Computed values

Formula, System, Functional, Remark, Result
amorphous 1:4:1 indium-gallium-zinc oxide, "Zn atom (bonded to 5 O; 3.54 Å from the defect) at interstitial H (charge +1; as a hydroxyl; nearest metals Ga at 2.3 Å, Zn at 2.3 Å, Ga at 2.4 Å, Ga at 2.5 Å and In at 2.8 Å)", HSE06 on r2SCAN geometries, such values missed their lab check; a learned potential made the glass, quadrupole coupling C_Q of ⁶⁷Zn -23.8 MHz
diffusion of the interstitial O along the Σ9 (221)[1-10] symmetric tilt grain boundary in CsCl-type RuAl, -, RPBE, not checked against measurements, "migration barrier (along [1-10]) 1.63 eV; migration barrier (along [11-4]) 2.05 eV; migration barrier in the easiest direction minus the bulk's 0.37 eV; migration barrier in the easiest direction minus the bulk's, plus the segregation energy -0.91 eV"